crystal; symmetry; method; result
Cs1 Mn1 Sb1 Se3; Cmc2_1; r2SCAN+rVV10; "avg. Bader charge (Cs) 0.80 e; avg. Bader charge (Mn) 1.06 e; avg. Bader charge (Sb) 1.03 e; avg. Bader charge (Se) -0.96 e"
Ba2PdSi3; Fmmm; r²SCAN; "avg. Bader charge (Ba) 1.25 e; avg. Bader charge (Pd) -0.91 e; avg. Bader charge (Si) -0.53 e"
Mn3 Ni1 Pt12; P4/mmm; r²SCAN; "avg. Bader charge (Mn) 1.13 e; avg. Bader charge (Ni) 0.54 e; avg. Bader charge (Pt) -0.33 e"
As1 Bi25 O39; P1; r²SCAN; "avg. Bader charge (Bi) 1.82 e; avg. Bader charge (As) 2.75 e; avg. Bader charge (O) -1.24 e"